First-principles data

Task: estimate the HSE12s result for NdIr₂Cd (No. 51) (fixed NdCo₂Cd cell).
Answer: density of states within about 0.2 eV of the Fermi level 0.449 states/eV per atom

Task: estimate the LAK result for Nb₂RuPt₃Si₄ (No. 115) (external pressure of 15 GPa).
Answer: density of states within about 0.2 eV of the Fermi level 0.419 states/eV per atom

Q: What does PBEsol give for CrMo₇ (No. 123)?
A: The density of states within about 0.2 eV of the Fermi level is 0.623 states/eV per atom.

Q: What does HSE06 give for Mn₃Fe₂Co₂ (No. 160) (+1% biaxial (0001) strain at constant perpendicular cell length)?
A: The density of states within about 0.2 eV of the Fermi level is 0.850 states/eV per atom, the energy relative to the unstrained cell is 4.971 meV/atom and the mean in-plane stress, positive in tension is 7.840 GPa.

Q: What does r2SCAN give for MnCo₃Fe₂Ni₂ (No. 115) (remark: not the ground state)?
A: The density of states within about 0.2 eV of the Fermi level is 0.706 states/eV per atom, the spin polarisation near the Fermi level is -58.64 % and the largest spin moment on one atom is 3.606 μB.

Task: estimate the AM05 result for BaCa₂Sn (No. 63).
Answer: density of states within about 0.2 eV of the Fermi level 0.605 states/eV per atom

Task: estimate the PBEsol result for TaW₂Co (No. 225) (remark: not the ground state).
Answer: density of states within about 0.2 eV of the Fermi level 0.934 states/eV per atom, mean Fermi velocity 2.783 10⁵ m/s, spin polarisation near the Fermi level -2.92 % and largest spin moment on one atom 1.141 μB

Q: What does optPBE-vdW give for La2Nb2C3 (C2/m)?
A: The density of states within about 0.2 eV of the Fermi level is 0.767 states/eV per atom.

Q: What does PBEsol give for Ca₃ScAu₄ (No. 123) (-4.5% isotropic strain within the (001) plane)?
A: The density of states within about 0.2 eV of the Fermi level is 0.648 states/eV per atom and the mean in-plane stress, positive in tension is -4.430 GPa.

Task: estimate the HSE06 result for TaCuSi (No. 194) (fixed HfCuSi cell).
Answer: density of states within about 0.2 eV of the Fermi level 0.320 states/eV per atom, shear modulus (Hill average) 43.31 GPa, Young's modulus (Hill average) 117.1 GPa, elastic constant C11 205.7 GPa, elastic constant C12 77.76 GPa and elastic constant C13 125.2 GPa

Task: estimate the LDA result for SrPd₂Si₂ (No. 129) (shear strain of +3.38% between the [001] and [110] directions).
Answer: density of states within about 0.2 eV of the Fermi level 0.464 states/eV per atom

Task: estimate the mBEEF result for Pb₂HgSnTeSe₃ (No. 6).
Answer: density of states within about 0.2 eV of the Fermi level 0.104 states/eV per atom

Q: What does SCAN+rVV10 give for CaMgPd2Si2 (P-3m1)?
A: The density of states within about 0.2 eV of the Fermi level is 0.378 states/eV per atom.

Task: estimate the HISS result for Hf₆CO₂ (No. 162).
Answer: density of states within about 0.2 eV of the Fermi level 0.520 states/eV per atom

Task: estimate the HSE06 result for Ru4NiAl5 (C2/m) (on the lattice of Ru4NiSi5).
Answer: density of states within about 0.2 eV of the Fermi level 0.231 states/eV per atom

Q: What does PBEsol give for Hf5MoCo4 (P4/mmm) (+4.5% shear strain between [100] and [001])?
A: The density of states within about 0.2 eV of the Fermi level is 0.913 states/eV per atom, the spin polarisation near the Fermi level is 1.62 %, the largest spin moment on one atom is 0.619 μB, the energy relative to the unstrained cell is 5.422 meV/atom and the shear stress is 2.509 GPa.